First-principles data

Q: What does rev-vdW-DF2 give for *CH3C(O)CCHC(CCH)CH(CH)CH2 + *O → *CH3C(O)CCHC(CCH)CH(C)CH2 + *OH on Ru(10-15)?
A: The C-H distance in the transition state (breaking bond) is 1.37 Å, the H-O distance in the transition state (forming bond) is 1.24 Å, the magnitude of the transition state's imaginary frequency (rigid slab) is 1481 cm-1, the net Bader charge on the adsorbate in the transition state is -2.37 e and the zero-point correction to the forward barrier is -0.13 eV.